PBEsol predicts that monoclinic ordered SnGe0.5Si1.5N4 (Cc) has a ⟨ε∞⟩ of 5.116 and a n_avg (long-wavelength limit, mean over directions) of 2.262.
SOGGA predicts that monoclinic BHO4Zn2 (P2_1) has a ⟨ε∞⟩ of 2.756 and a n_avg (long-wavelength limit, mean over directions) of 1.660.
PBEsol predicts that Al3Ga3P5As (P1) has a ⟨ε∞⟩ of 9.752 and a n_avg (long-wavelength limit, mean over directions) of 3.123.
PBEsol predicts that orthorhombic CaHfO8Sr5 (Immm) has a ⟨ε∞⟩ of 3.668 and a n_avg (long-wavelength limit, mean over directions) of 1.915.
PBEsol gives NaAgGaAlO4 (I-4) a ⟨ε∞⟩ of 3.702 and a n_avg (long-wavelength limit, mean over directions) of 1.924.
PBEsol gives orthorhombic O8Sb2SrZr (Cmmm) a ⟨ε∞⟩ of 4.589 and a n_avg (long-wavelength limit, mean over directions) of 2.142.
r2SCAN+D4 predicts that cubic As2Sr4Te (Fd-3m) has a ⟨ε∞⟩ of 4.890, a n_avg (long-wavelength limit, mean over directions) of 2.211 and a signed birefringence (nε − nω) of 0.000.
PBEsol predicts that tetragonal Bi2CaO2Sr4 (P4/mmm) (remark: doubtful) has a ⟨ε∞⟩ of 12.20 and a n_avg (long-wavelength limit, mean over directions) of 3.492.
r2SCAN+D3(BJ) predicts that rhombohedral GeO4Zn2 has a ⟨ε∞⟩ of 3.292, a n_avg (long-wavelength limit, mean over directions) of 1.814 and a signed birefringence (nε − nω) of 0.035. When it is measured, the refractive index is 1.802 (at 589 nm, greatest principal value).
PBEsol gives Zn2Si2PSbAs2 (C2) (remark: doubtful) a ⟨ε∞⟩ of 14.00 and a n_avg (long-wavelength limit, mean over directions) of 3.741.
PBEsol gives triclinic Ge3Mg5O12Zn (P1) a ⟨ε∞⟩ of 2.952 and a n_avg (long-wavelength limit, mean over directions) of 1.718.
PBEsol gives monoclinic Al3As3Ga3PSb2 (Cm) (remark: doubtful) a ⟨ε∞⟩ of 12.39 and a n_avg (long-wavelength limit, mean over directions) of 3.519.
PBEsol predicts that Hf3TiNi4Si4 (P-43m) (remark: doubtful) has a ⟨ε∞⟩ of 20.24 and a n_avg (long-wavelength limit, mean over directions) of 4.498.
PBEsol gives rhombohedral Cu3KP2Rb2 (R-3m) a ⟨ε∞⟩ of 7.035 and a n_avg (long-wavelength limit, mean over directions) of 2.652.
r2SCAN gives triclinic Ge6Mg5O24Zn7 (P1) a ⟨ε∞⟩ of 2.996 and a n_avg (long-wavelength limit, mean over directions) of 1.731.
SOGGA predicts that hexagonal CaHgO2 (P6_3/mmc) has a ⟨ε∞⟩ of 4.238, a n_avg (long-wavelength limit, mean over directions) of 2.058 and a signed birefringence (nε − nω) of 0.305.
PBEsol gives monoclinic ordered Cs1.5Rb0.5AgBi (Pm) (remark: doubtful) a ⟨ε∞⟩ of 7.877 and a n_avg (long-wavelength limit, mean over directions) of 2.807.
PBEsol gives cubic ordered Hf0.25Ti0.75NiSi (P-43m) (remark: doubtful) a ⟨ε∞⟩ of 21.08 and a n_avg (long-wavelength limit, mean over directions) of 4.591.
PBEsol gives orthorhombic ordered Cs0.5Rb0.5BrF (Cmcm) a ⟨ε∞⟩ of 2.922 and a n_avg (long-wavelength limit, mean over directions) of 1.709.
PBEsol gives orthorhombic BrCdCl3Na2 (Amm2) a ⟨ε∞⟩ of 2.955 and a n_avg (long-wavelength limit, mean over directions) of 1.719.
PBEsol gives orthorhombic BrCl3Fr3K (Amm2) a ⟨ε∞⟩ of 2.627 and a n_avg (long-wavelength limit, mean over directions) of 1.621.
r2SCAN gives ScGaIn2N4 (Pm) a ⟨ε∞⟩ of 6.417 and a n_avg (long-wavelength limit, mean over directions) of 2.533.
HLE16 gives Cs4BeP2 (R-3m) a ⟨ε∞⟩ of 3.776, a n_avg (long-wavelength limit, mean over directions) of 1.943 and a signed birefringence (nε − nω) of 0.074.
PBEsol gives monoclinic Li3OPS3 (Cm) a ⟨ε∞⟩ of 4.155 and a n_avg (long-wavelength limit, mean over directions) of 2.038.